Relaxed structures from a DFT study of interstitial O at the C core of the basal 30° Shockley partial in SiC (P63mc)

They can include metastable forms and reference structures, such as a clean host or a free molecule. Learned potentials proposed many of the starting structures, and made any amorphous part.

The defect in the dipole's cell (C448OSi448, charge +1, net moment 1 μB), relaxed in r2SCAN:
897
Lattice="19.1785 -20.1684 -0.681 18.2296 20.1684 0.7312 0 0 12.3107" pbc="T T T"
C 20.715 -0.312 0.025
Si 17.144 0.312 0.044
Si 20.818 -2.201 0.142
C 15.394 -0.328 0.099
Si 11.829 0.273 0.057
C 17.267 -17.957 0.184
Si 20.834 -17.334 0.187
C 20.886 -15.443 0.244
C 20.897 -5.353 0.247
Si 19.104 -4.729 0.234
C 19.054 -2.833 0.166
C 24.44 -2.798 0.195
Si 15.488 -2.216 0.199
Si 26.219 -2.157 0.217
C 15.552 -15.434 0.281
Si 19.114 -14.809 0.255
C 19.141 -12.913 0.288
C 24.502 -12.929 0.314
Si 15.586 -12.286 0.323
Si 20.926 -12.29 0.29
C 15.592 -10.403 0.324
C 20.932 -10.398 0.303
Si 17.369 -9.77 0.302
Si 22.714 -9.765 0.325
C 17.361 -7.878 0.286
C 22.706 -7.862 0.32
Si 15.581 -7.258 0.299
Si 20.918 -7.245 0.287
C 15.56 -5.372 0.274
Si 13.778 -4.751 0.311
Si 24.474 -4.701 0.283
C 13.736 -2.856 0.278
Si 10.241 -2.327 0.313
C 13.806 -12.903 0.362
C 10.257 -10.391 0.425
C 26.289 -10.408 0.388
Si 12.037 -9.772 0.374
C 12.033 -7.892 0.354
Si 10.252 -7.285 0.412
Si 26.284 -7.219 0.395
C 10.247 -5.414 0.413
C 26.28 -5.304 0.362
Si 8.573 0.134 0.441
Si 28.072 -9.774 0.456
C 28.067 -7.859 0.479
Si 8.474 -4.788 0.482
Si 29.893 -4.706 0.54
C 8.474 -2.91 0.506
C 31.671 -5.35 0.593
C 29.933 -2.801 0.595
Si 4.993 -2.229 0.63
C 8.659 1.976 0.65
C 3.214 -2.848 0.651
Si 31.751 -2.196 0.681
C 5.068 -0.333 0.721
C 31.868 -0.298 0.824
Si 3.32 0.309 0.759
Si 35.419 0.321 0.827
Si 30.146 0.359 0.89
C 3.424 2.2 0.862
Si 6.977 2.777 0.884
C 30.206 2.245 1.019
Si 33.742 2.848 0.954
C 7.09 4.675 0.996
Si 5.302 5.336 0.963
Si 7.114 7.853 1.043
Si 28.494 2.97 1.145
Si 10.707 5.277 1.135
Si 32.021 5.378 1.066
C 10.691 7.199 1.132
C 28.488 4.818 1.165
Si 26.709 5.424 1.246
C 26.71 7.296 1.234
Si 12.474 7.849 1.217
Si 28.488 7.908 1.172
C 12.465 9.752 1.223
Si 24.926 10.399 1.226
C 24.928 12.279 1.217
Si 12.472 12.92 1.248
C 24.996 2.258 1.327
C 12.507 4.684 1.281
C 23.184 4.754 1.33
Si 16.082 5.351 1.343
C 16.056 7.247 1.295
C 21.386 7.265 1.316
Si 17.83 7.877 1.313
Si 23.154 7.898 1.288
C 17.819 9.766 1.296
C 23.15 9.775 1.265
Si 14.249 10.389 1.267
Si 19.597 10.399 1.293
C 14.252 12.291 1.282
C 19.603 12.292 1.296
Si 17.827 12.915 1.306
Si 23.157 12.905 1.264
C 17.85 14.804 1.333
C 23.17 14.785 1.291
Si 16.08 15.437 1.333
Si 21.407 15.428 1.327
C 14.346 2.193 1.442
C 19.712 2.216 1.44
Si 12.525 2.789 1.39
Si 17.922 2.838 1.441
Si 23.217 2.87 1.383
C 17.871 4.727 1.371
Si 21.404 5.375 1.352
C 16.128 17.333 1.391
Si 17.919 17.962 1.406
C 23.354 -0.298 1.543
Si 19.808 0.321 1.547
Si 25.07 0.369 1.463
C 17.997 19.858 1.483
C 18.062 -0.321 1.586
Si 14.446 0.303 1.61
C 19.928 -17.96 1.711
Si 18.167 -17.328 1.731
C 16.393 -2.843 1.737
C 21.733 -2.822 1.703
Si 18.149 -2.209 1.693
Si 23.502 -2.186 1.7
C 12.648 -0.334 1.704
O 9.601 1.804 1.719
C 18.214 -15.439 1.788
Si 16.448 -14.803 1.82
Si 21.793 -14.817 1.793
C 21.819 -12.917 1.827
Si 18.253 -12.289 1.832
C 18.26 -10.401 1.839
Si 20.039 -9.768 1.839
C 14.693 -7.879 1.847
C 20.03 -7.871 1.827
Si 18.247 -7.252 1.818
C 18.225 -5.363 1.784
C 23.582 -5.335 1.824
Si 16.439 -4.737 1.795
Si 21.781 -4.72 1.781
C 27.2 -2.731 1.827
Si 12.819 -2.222 1.808
C 16.471 -12.912 1.852
Si 12.925 -12.272 1.912
Si 23.607 -12.296 1.851
C 12.927 -10.397 1.905
C 23.61 -10.398 1.87
Si 14.702 -9.769 1.866
Si 25.394 -9.765 1.917
C 25.388 -7.851 1.923
Si 12.912 -7.263 1.881
Si 23.597 -7.234 1.864
C 12.892 -5.376 1.865
Si 11.11 -4.754 1.935
Si 27.188 -4.669 1.908
C 11.06 -2.827 1.934
Si 9.364 -9.772 1.972
C 9.362 -7.898 1.957
Si 7.588 -7.276 2.015
Si 28.966 -7.23 2.035
C 7.596 -5.401 2.034
C 28.974 -5.319 2.049
Si 5.836 -4.752 2.093
C 5.872 -2.859 2.145
Si 7.661 -2.257 2.095
Si 29.036 -2.177 2.13
C 7.821 -0.363 2.147
Si 32.58 -4.724 2.155
C 32.627 -2.824 2.219
Si 2.344 -2.211 2.202
Si 34.429 -2.202 2.257
C 2.415 -0.316 2.277
Si 0.664 0.318 2.303
Si 6.026 0.28 2.252
C 29.227 -0.287 2.408
C 34.513 -0.306 2.353
Si 32.76 0.332 2.389
C 6.137 2.171 2.439
Si 4.347 2.817 2.424
Si 27.609 0.549 2.492
C 32.844 2.22 2.488
C 4.395 4.711 2.485
Si 31.1 2.868 2.561
C 31.125 4.752 2.611
Si 8.008 5.294 2.568
C 8.014 7.211 2.587
C 27.608 2.359 2.702
C 9.823 4.658 2.67
Si 29.372 5.421 2.694
C 29.376 7.294 2.702
Si 9.797 7.844 2.66
C 9.789 9.752 2.685
Si 25.836 2.929 2.838
C 25.827 4.792 2.805
Si 13.406 5.334 2.824
C 13.38 7.235 2.774
C 24.045 7.282 2.825
Si 15.159 7.868 2.822
Si 25.818 7.906 2.779
C 15.146 9.761 2.812
C 20.487 9.77 2.831
C 25.816 9.777 2.757
Si 11.571 10.391 2.751
Si 16.927 10.395 2.832
Si 22.262 10.402 2.809
C 11.569 12.3 2.773
C 16.931 12.292 2.841
C 22.266 12.288 2.806
Si 15.153 12.915 2.829
Si 20.494 12.914 2.835
C 22.359 2.23 2.941
Si 9.992 2.805 2.936
C 15.2 4.715 2.886
C 20.531 4.736 2.904
Si 18.748 5.362 2.902
Si 24.051 5.401 2.853
C 18.724 7.256 2.859
Si 20.495 7.886 2.852
C 15.175 14.809 2.857
C 20.514 14.8 2.861
Si 18.747 15.435 2.88
C 18.79 17.329 2.935
C 26.048 -0.255 3.024
C 11.75 2.176 3.034
C 17.048 2.207 2.99
Si 15.251 2.826 2.972
Si 20.577 2.849 2.964
C 15.404 -0.329 3.143
C 20.703 -0.312 3.104
Si 17.151 0.312 3.1
Si 22.445 0.336 3.061
C 19.051 -2.833 3.246
Si 20.814 -2.201 3.222
C 17.266 -17.957 3.259
Si 20.835 -17.334 3.262
C 20.887 -15.443 3.321
Si 19.114 -14.809 3.332
C 15.561 -5.373 3.348
C 20.896 -5.354 3.326
Si 19.103 -4.729 3.312
C 13.739 -2.86 3.331
C 24.446 -2.791 3.272
Si 15.489 -2.218 3.263
Si 26.231 -2.14 3.299
Si 11.817 0.276 3.327
C 15.552 -15.433 3.357
C 13.806 -12.902 3.439
C 19.141 -12.914 3.366
C 24.502 -12.925 3.391
Si 15.586 -12.285 3.398
Si 20.926 -12.291 3.367
C 15.592 -10.402 3.398
C 20.932 -10.399 3.38
Si 12.037 -9.771 3.45
Si 17.369 -9.77 3.379
Si 22.714 -9.766 3.403
C 12.033 -7.891 3.431
C 17.361 -7.878 3.362
C 22.705 -7.863 3.398
Si 15.581 -7.258 3.376
Si 20.917 -7.246 3.365
C 26.281 -5.304 3.439
Si 13.78 -4.752 3.382
Si 24.476 -4.697 3.362
C 10.257 -10.389 3.503
C 26.29 -10.407 3.465
Si 28.072 -9.771 3.533
Si 10.252 -7.283 3.48
Si 26.284 -7.218 3.472
C 10.247 -5.413 3.484
C 28.067 -7.857 3.556
Si 8.476 -4.786 3.571
Si 29.891 -4.702 3.622
C 8.476 -2.911 3.624
Si 10.23 -2.302 3.582
C 31.669 -5.348 3.671
C 3.216 -2.846 3.723
C 29.927 -2.796 3.681
Si 4.996 -2.222 3.701
Si 31.743 -2.19 3.763
C 5.078 -0.328 3.768
Si 3.326 0.309 3.817
Si 8.617 0.295 3.797
C 31.841 -0.292 3.912
Si 35.419 0.322 3.903
C 3.425 2.2 3.937
Si 30.097 0.365 3.997
Si 7.057 2.813 4.032
Si 33.741 2.848 4.031
Si 5.301 5.342 4.041
C 10.232 -0.489 4.149
C 30.2 2.245 4.1
C 7.087 4.7 4.081
Si 32.021 5.379 4.144
Si 7.115 7.855 4.12
C 8.834 2.174 4.197
Si 28.476 2.936 4.236
C 28.483 4.802 4.243
Si 10.73 5.33 4.241
C 10.702 7.229 4.217
Si 28.487 7.91 4.25
Si 26.71 5.42 4.325
C 26.71 7.295 4.311
Si 12.484 7.862 4.298
C 12.469 9.76 4.301
C 23.151 9.776 4.343
Si 14.252 10.393 4.345
Si 24.926 10.401 4.302
C 24.928 12.281 4.293
Si 12.472 12.922 4.326
Si 23.158 12.909 4.339
C 24.996 2.261 4.401
C 12.532 4.712 4.373
C 23.183 4.754 4.407
Si 16.083 5.351 4.424
Si 21.404 5.375 4.429
C 16.056 7.248 4.374
C 21.386 7.265 4.393
Si 17.831 7.878 4.391
Si 23.154 7.899 4.366
C 17.82 9.767 4.374
Si 19.597 10.4 4.371
C 14.253 12.294 4.36
C 19.602 12.292 4.374
Si 17.827 12.915 4.383
C 17.85 14.805 4.41
C 23.172 14.791 4.362
Si 16.08 15.437 4.41
Si 21.408 15.43 4.402
Si 25.096 0.372 4.529
C 14.415 2.198 4.543
C 19.711 2.215 4.52
Si 12.628 2.821 4.515
Si 17.923 2.836 4.522
Si 23.219 2.87 4.459
C 17.871 4.726 4.451
C 16.128 17.334 4.467
Si 17.919 17.963 4.483
C 23.36 -0.291 4.603
Si 19.799 0.32 4.627
C 17.996 19.858 4.56
C 18.045 -0.319 4.668
Si 14.553 0.301 4.686
C 19.929 -17.961 4.786
Si 18.166 -17.329 4.807
C 16.383 -2.84 4.816
C 21.733 -2.821 4.779
Si 18.142 -2.208 4.772
Si 23.501 -2.179 4.773
C 12.863 -0.362 4.771
C 18.214 -15.44 4.865
Si 16.447 -14.803 4.897
Si 21.79 -14.812 4.871
C 16.47 -12.911 4.93
C 21.818 -12.914 4.905
Si 18.252 -12.289 4.91
Si 23.607 -12.296 4.929
C 18.259 -10.401 4.917
C 23.61 -10.398 4.949
Si 14.707 -9.774 4.943
Si 20.038 -9.768 4.916
C 14.705 -7.891 4.924
C 20.029 -7.872 4.905
Si 18.245 -7.252 4.896
Si 23.597 -7.234 4.941
C 12.927 -5.415 4.942
C 18.222 -5.363 4.862
C 23.582 -5.337 4.899
Si 16.435 -4.736 4.873
Si 21.782 -4.719 4.857
C 27.194 -2.735 4.905
Si 12.877 -2.255 4.885
Si 12.925 -12.271 4.988
C 12.928 -10.395 4.982
Si 9.366 -9.769 5.05
Si 25.394 -9.764 4.994
C 9.365 -7.89 5.035
C 25.388 -7.85 5.001
Si 12.93 -7.282 4.959
Si 11.153 -4.831 5.009
Si 27.187 -4.666 4.987
C 11.167 -3 5.007
Si 7.588 -7.277 5.093
Si 28.965 -7.228 5.113
C 7.589 -5.405 5.111
C 28.972 -5.32 5.127
Si 5.827 -4.755 5.17
Si 32.581 -4.724 5.231
C 5.842 -2.869 5.223
Si 7.602 -2.243 5.172
Si 29.018 -2.152 5.217
C 7.62 -0.347 5.25
C 32.63 -2.826 5.292
Si 2.35 -2.211 5.278
Si 34.43 -2.202 5.332
Si 5.93 0.303 5.341
C 2.431 -0.315 5.351
C 34.516 -0.306 5.425
Si 0.67 0.316 5.379
C 29.152 -0.26 5.498
Si 32.767 0.333 5.458
C 6.099 2.188 5.513
Si 4.332 2.829 5.499
C 32.844 2.221 5.563
Si 31.098 2.869 5.636
C 4.388 4.719 5.561
Si 8.011 5.314 5.644
C 9.813 4.669 5.731
C 31.125 4.753 5.687
C 8.014 7.225 5.668
Si 9.798 7.857 5.744
C 27.589 2.372 5.779
Si 9.814 2.756 5.755
Si 29.373 5.424 5.763
C 29.377 7.296 5.776
C 9.789 9.76 5.764
C 25.817 9.779 5.834
Si 11.572 10.395 5.83
C 10.248 -0.504 5.885
Si 25.835 2.933 5.909
C 25.822 4.798 5.883
Si 13.413 5.345 5.914
Si 24.05 5.404 5.93
C 13.385 7.244 5.859
C 18.725 7.256 5.937
C 24.043 7.284 5.902
Si 15.162 7.872 5.902
Si 20.496 7.886 5.93
Si 25.818 7.907 5.856
C 15.148 9.764 5.891
C 20.488 9.771 5.909
Si 16.928 10.397 5.91
Si 22.263 10.403 5.886
C 11.57 12.303 5.851
C 16.932 12.293 5.918
C 22.267 12.291 5.882
Si 15.153 12.916 5.907
Si 20.495 12.915 5.912
C 15.176 14.809 5.934
C 20.515 14.802 5.938
C 11.662 2.166 6.002
C 22.364 2.229 6.02
Si 20.581 2.848 6.043
C 15.206 4.72 5.974
C 20.533 4.736 5.982
Si 18.75 5.363 5.981
Si 18.748 15.436 5.957
C 18.793 17.33 6.011
C 25.948 -0.286 6.065
Si 22.455 0.336 6.131
Si 27.587 0.555 6.139
C 17.06 2.208 6.083
Si 15.27 2.829 6.068
C 20.71 -0.312 6.18
Si 11.876 0.271 6.218
Si 17.155 0.312 6.204
C 17.264 -17.957 6.336
Si 20.829 -17.334 6.339
C 19.052 -2.833 6.322
C 24.431 -2.802 6.349
Si 20.816 -2.201 6.298
C 15.407 -0.329 6.261
C 15.55 -15.434 6.435
C 20.885 -15.443 6.398
Si 19.113 -14.808 6.41
C 19.14 -12.913 6.443
Si 20.926 -12.29 6.445
C 17.362 -7.878 6.441
Si 20.917 -7.245 6.442
C 15.563 -5.374 6.429
C 20.896 -5.354 6.403
Si 19.103 -4.729 6.389
Si 24.471 -4.701 6.439
C 13.744 -2.862 6.433
Si 15.494 -2.218 6.357
Si 26.205 -2.144 6.363
C 13.805 -12.902 6.517
C 24.503 -12.928 6.469
Si 15.586 -12.285 6.478
C 15.592 -10.402 6.479
C 20.932 -10.398 6.458
C 26.289 -10.404 6.543
Si 12.037 -9.772 6.529
Si 17.369 -9.771 6.457
Si 22.714 -9.765 6.481
C 12.033 -7.891 6.509
C 22.706 -7.862 6.476
Si 15.582 -7.259 6.455
C 26.279 -5.301 6.518
Si 13.782 -4.754 6.466
Si 10.249 -2.312 6.478
C 10.258 -10.391 6.58
Si 28.071 -9.768 6.612
C 28.067 -7.855 6.635
Si 10.253 -7.284 6.567
Si 26.284 -7.216 6.551
C 10.248 -5.413 6.567
Si 8.478 -4.784 6.635
C 31.671 -5.349 6.748
Si 29.894 -4.702 6.696
C 8.485 -2.905 6.665
Si 8.664 0.252 6.713
C 3.214 -2.847 6.805
C 29.936 -2.8 6.751
Si 4.993 -2.224 6.784
Si 31.752 -2.193 6.836
C 5.066 -0.331 6.874
Si 3.318 0.309 6.912
C 31.875 -0.297 6.979
Si 35.415 0.322 6.979
C 3.416 2.2 7.013
Si 30.144 0.348 7.053
Si 7.048 2.784 7.085
Si 33.739 2.848 7.107
Si 5.304 5.336 7.117
C 8.848 2.113 7.162
C 30.201 2.244 7.174
C 7.092 4.683 7.151
Si 32.019 5.378 7.221
Si 7.113 7.859 7.199
Si 28.483 2.976 7.297
C 28.49 4.827 7.319
Si 10.711 5.31 7.3
C 10.698 7.222 7.292
Si 28.488 7.907 7.327
C 12.51 4.694 7.44
Si 26.71 5.425 7.399
C 26.709 7.298 7.388
Si 12.48 7.862 7.377
Si 23.154 7.898 7.443
C 12.467 9.761 7.379
C 23.15 9.775 7.42
Si 14.252 10.393 7.423
Si 19.598 10.4 7.449
Si 24.926 10.399 7.38
C 14.253 12.294 7.438
C 24.927 12.278 7.37
Si 12.473 12.923 7.404
Si 23.157 12.908 7.417
C 23.171 14.79 7.443
C 25.002 2.252 7.481
Si 12.54 2.793 7.546
Si 23.224 2.867 7.538
C 17.875 4.728 7.531
C 23.185 4.753 7.486
Si 16.088 5.356 7.505
Si 21.406 5.374 7.508
C 16.059 7.251 7.453
C 21.386 7.265 7.471
Si 17.833 7.879 7.469
C 17.821 9.767 7.452
C 19.603 12.292 7.451
Si 17.827 12.916 7.461
C 17.849 14.805 7.487
Si 16.079 15.438 7.488
Si 21.407 15.429 7.481
C 16.126 17.334 7.544
Si 25.072 0.355 7.61
C 14.356 2.193 7.604
C 19.718 2.215 7.601
Si 17.931 2.839 7.604
Si 17.917 17.963 7.559
C 17.993 19.858 7.634
C 18.067 -0.321 7.748
C 23.347 -0.299 7.698
Si 19.812 0.321 7.707
Si 14.458 0.3 7.772
C 19.921 -17.96 7.862
Si 18.162 -17.328 7.884
C 18.212 -15.439 7.943
Si 21.79 -14.816 7.947
C 18.226 -5.364 7.94
Si 21.78 -4.72 7.936
C 16.396 -2.845 7.895
C 21.731 -2.823 7.859
Si 18.151 -2.21 7.851
Si 23.499 -2.185 7.854
C 12.668 -0.351 7.859
Si 16.447 -14.803 7.974
C 16.47 -12.912 8.007
C 21.818 -12.917 7.982
Si 18.252 -12.289 7.987
Si 23.607 -12.296 8.005
C 18.26 -10.401 7.995
C 23.61 -10.398 8.026
Si 14.703 -9.769 8.021
Si 20.039 -9.768 7.994
C 14.695 -7.88 8.002
C 20.03 -7.872 7.983
Si 12.914 -7.265 8.037
Si 18.247 -7.252 7.974
Si 23.597 -7.234 8.02
C 12.895 -5.379 8.02
C 23.581 -5.336 7.98
Si 16.441 -4.738 7.951
C 27.205 -2.722 7.977
Si 12.829 -2.233 7.963
Si 12.925 -12.272 8.067
C 12.928 -10.397 8.059
Si 9.365 -9.774 8.127
Si 25.393 -9.763 8.073
C 9.362 -7.901 8.111
C 25.387 -7.85 8.079
Si 11.113 -4.759 8.089
Si 27.19 -4.66 8.062
C 11.067 -2.834 8.09
Si 7.588 -7.279 8.168
Si 28.966 -7.227 8.191
C 7.594 -5.407 8.183
C 28.974 -5.318 8.205
Si 5.834 -4.755 8.246
Si 7.659 -2.268 8.242
Si 32.581 -4.724 8.31
C 5.869 -2.863 8.298
Si 29.05 -2.164 8.291
C 7.813 -0.378 8.302
C 32.629 -2.825 8.374
Si 2.34 -2.211 8.354
Si 34.43 -2.202 8.412
C 2.405 -0.316 8.425
Si 6.011 0.279 8.402
C 34.518 -0.306 8.508
Si 0.657 0.318 8.455
Si 32.765 0.33 8.543
Si 27.638 0.551 8.512
C 29.274 -0.293 8.596
C 6.107 2.168 8.576
C 32.845 2.22 8.642
Si 4.331 2.816 8.568
C 4.391 4.71 8.637
Si 31.098 2.866 8.712
Si 8.003 5.307 8.716
C 8.01 7.221 8.743
Si 9.778 2.726 8.751
C 9.796 4.648 8.789
C 31.125 4.751 8.766
Si 29.373 5.422 8.848
Si 9.795 7.851 8.818
C 9.788 9.757 8.841
C 27.622 2.368 8.863
C 13.381 7.236 8.931
C 29.377 7.295 8.858
Si 25.818 7.905 8.934
C 25.816 9.776 8.912
Si 11.571 10.394 8.908
C 11.569 12.302 8.929
Si 25.854 2.924 8.986
C 15.199 4.717 9.043
C 25.83 4.792 8.959
Si 13.403 5.335 8.978
Si 24.055 5.4 9.007
C 18.726 7.257 9.016
C 24.045 7.282 8.98
Si 15.159 7.87 8.979
Si 20.496 7.886 9.008
C 15.146 9.762 8.968
C 20.487 9.77 8.987
Si 16.927 10.396 8.988
Si 22.262 10.402 8.963
C 16.932 12.292 8.996
C 22.266 12.288 8.959
Si 15.153 12.915 8.985
Si 20.494 12.914 8.989
C 15.176 14.809 9.013
C 20.512 14.799 9.015
Si 18.746 15.435 9.035
C 11.608 2.139 9.074
C 17.045 2.207 9.15
C 22.365 2.229 9.099
Si 15.246 2.826 9.13
Si 20.583 2.849 9.123
C 20.534 4.736 9.061
Si 18.751 5.363 9.06
C 18.787 17.328 9.088
C 26.064 -0.247 9.17
Si 22.454 0.336 9.218
C 15.404 -0.332 9.304
C 20.71 -0.312 9.266
Si 17.151 0.311 9.261
C 17.267 -17.957 9.415
Si 20.824 -17.333 9.412
C 19.053 -2.833 9.404
C 24.45 -2.789 9.425
Si 15.491 -2.221 9.421
Si 20.816 -2.201 9.379
Si 26.235 -2.126 9.443
C 15.552 -15.434 9.513
C 20.884 -15.443 9.476
Si 19.112 -14.808 9.487
C 19.14 -12.913 9.521
C 24.499 -12.926 9.546
Si 20.925 -12.29 9.522
C 20.932 -10.399 9.536
Si 17.369 -9.771 9.534
C 17.362 -7.878 9.517
Si 15.582 -7.259 9.532
Si 20.917 -7.246 9.521
C 15.562 -5.375 9.504
C 20.896 -5.354 9.482
Si 13.781 -4.756 9.539
Si 19.104 -4.729 9.469
Si 24.478 -4.694 9.515
C 13.742 -2.864 9.49
Si 11.791 0.253 9.456
C 13.806 -12.903 9.595
Si 15.586 -12.286 9.554
C 15.592 -10.403 9.554
C 26.288 -10.406 9.621
Si 12.038 -9.773 9.605
Si 22.714 -9.766 9.558
C 12.034 -7.894 9.587
C 22.705 -7.863 9.554
Si 10.254 -7.29 9.635
Si 26.285 -7.217 9.627
C 10.248 -5.423 9.636
C 26.282 -5.301 9.593
C 10.257 -10.39 9.658
Si 28.071 -9.772 9.689
C 28.067 -7.857 9.712
Si 8.475 -4.804 9.72
Si 10.225 -2.327 9.731
C 31.671 -5.351 9.827
Si 29.894 -4.706 9.777
C 8.473 -2.938 9.766
C 29.935 -2.805 9.839
C 3.208 -2.849 9.875
Si 4.985 -2.231 9.851
Si 31.75 -2.191 9.92
C 5.053 -0.336 9.909
Si 8.58 0.241 9.932
Si 3.309 0.308 9.965
C 31.864 -0.295 10.075
Si 35.42 0.321 10.06
Si 30.122 0.356 10.133
C 3.406 2.199 10.081
Si 7.016 2.796 10.143
C 8.783 2.125 10.159
Si 33.742 2.848 10.185
C 7.078 4.689 10.226
Si 5.297 5.34 10.194
C 10.208 -0.518 10.286
C 30.211 2.24 10.258
Si 32.021 5.378 10.298
Si 7.112 7.856 10.276
Si 28.49 2.936 10.375
C 28.487 4.802 10.403
Si 10.703 5.297 10.364
C 10.693 7.211 10.365
Si 28.488 7.909 10.406
C 24.928 12.279 10.447
C 12.507 4.691 10.505
Si 26.713 5.418 10.477
C 16.056 7.247 10.529
C 21.387 7.265 10.549
C 26.711 7.294 10.467
Si 12.476 7.853 10.451
Si 17.831 7.878 10.547
Si 23.155 7.898 10.52
C 12.466 9.754 10.456
C 17.819 9.766 10.529
C 23.151 9.775 10.498
Si 14.25 10.39 10.5
Si 19.597 10.399 10.527
Si 24.927 10.4 10.457
C 14.253 12.292 10.515
C 19.603 12.292 10.529
Si 12.473 12.921 10.482
Si 17.827 12.915 10.539
Si 23.156 12.905 10.492
C 23.168 14.784 10.514
C 25.006 2.264 10.557
Si 12.535 2.797 10.606
Si 23.225 2.87 10.614
C 17.87 4.726 10.606
C 23.187 4.754 10.563
Si 16.081 5.351 10.579
Si 21.407 5.375 10.585
C 17.85 14.804 10.566
Si 16.08 15.437 10.566
Si 21.405 15.427 10.556
C 16.128 17.333 10.624
Si 17.919 17.962 10.639
Si 25.12 0.381 10.668
C 14.358 2.193 10.672
C 19.71 2.215 10.676
Si 17.92 2.836 10.677
C 17.996 19.858 10.717
C 18.046 -0.32 10.825
C 23.382 -0.291 10.768
Si 14.528 0.298 10.834
Si 19.8 0.32 10.784
C 19.929 -17.961 10.943
C 21.739 -2.82 10.935
Si 18.143 -2.209 10.928
Si 23.509 -2.18 10.928
C 12.834 -0.361 10.921
Si 18.166 -17.329 10.964
C 18.214 -15.44 11.021
Si 21.787 -14.812 11.026
C 18.222 -5.363 11.018
Si 16.435 -4.736 11.029
Si 21.784 -4.719 11.013
C 16.383 -2.841 10.973
Si 12.867 -2.256 11.036
Si 16.448 -14.803 11.053
C 16.47 -12.911 11.085
C 21.817 -12.914 11.06
Si 12.925 -12.272 11.145
Si 18.252 -12.289 11.066
Si 23.606 -12.296 11.084
C 12.929 -10.397 11.138
C 18.259 -10.401 11.073
C 23.61 -10.398 11.104
Si 14.708 -9.775 11.099
Si 20.038 -9.768 11.072
C 14.705 -7.893 11.08
C 20.029 -7.872 11.06
Si 12.93 -7.285 11.115
Si 18.245 -7.252 11.052
Si 23.598 -7.234 11.096
C 12.927 -5.418 11.098
C 23.584 -5.335 11.054
Si 27.188 -4.667 11.14
C 27.197 -2.733 11.06
Si 9.366 -9.77 11.206
Si 25.394 -9.765 11.15
C 9.365 -7.893 11.19
C 25.388 -7.85 11.156
Si 7.587 -7.281 11.249
Si 11.152 -4.841 11.163
C 11.164 -3.014 11.158
Si 28.965 -7.231 11.268
C 7.586 -5.411 11.266
C 28.972 -5.323 11.283
Si 5.818 -4.77 11.324
Si 7.579 -2.297 11.302
C 7.559 -0.432 11.337
Si 32.582 -4.726 11.387
C 5.822 -2.892 11.374
Si 2.349 -2.212 11.434
Si 29.023 -2.166 11.364
C 32.632 -2.828 11.451
Si 34.432 -2.203 11.489
C 2.429 -0.316 11.508
Si 0.669 0.316 11.536
Si 5.9 0.284 11.477
C 29.168 -0.268 11.64
C 34.522 -0.307 11.586
Si 32.775 0.332 11.614
C 6.061 2.175 11.63
Si 4.309 2.827 11.638
C 32.849 2.22 11.721
Si 9.77 2.724 11.714
C 4.385 4.717 11.715
Si 31.106 2.87 11.787
C 31.128 4.753 11.844
Si 7.999 5.302 11.791
C 8.008 7.216 11.82
C 27.597 2.36 11.94
C 9.79 4.638 11.863
Si 29.375 5.423 11.919
C 29.377 7.295 11.934
Si 9.794 7.842 11.894
C 9.788 9.751 11.919
C 10.217 -0.529 12.009
C 25.827 4.795 12.039
C 13.378 7.229 12.007
Si 25.819 7.906 12.011
C 15.145 9.759 12.045
C 25.817 9.778 11.989
Si 11.57 10.389 11.985
Si 22.263 10.402 12.041
C 11.569 12.299 12.007
C 22.268 12.289 12.038
C 11.613 2.16 12.131
Si 25.832 2.933 12.068
C 15.195 4.714 12.12
C 20.533 4.736 12.136
Si 13.398 5.326 12.054
Si 18.749 5.362 12.135
Si 24.052 5.403 12.085
C 18.725 7.256 12.092
C 24.045 7.283 12.058
Si 15.157 7.866 12.055
Si 20.495 7.886 12.085
C 20.487 9.77 12.064
Si 16.926 10.394 12.065
C 16.931 12.291 12.074
Si 15.153 12.914 12.063
Si 20.495 12.914 12.067
C 15.177 14.807 12.09
C 20.515 14.8 12.094
Si 18.748 15.435 12.113
Si 27.616 0.551 12.156
C 17.04 2.207 12.228
C 22.365 2.23 12.174
Si 15.238 2.824 12.206
Si 20.58 2.849 12.197
C 18.792 17.33 12.168
C 25.992 -0.278 12.258
Si 22.46 0.337 12.286
